## Sr3ZrTi2O9 (space group P4/mmm, tetragonal)
DFT-PBE results
lattice parameter a: 4.034 Å
lattice constant c: 12.01 Å
calculated density: 5.044 g/cc
mean nearest-neighbor separation: 2.144 Å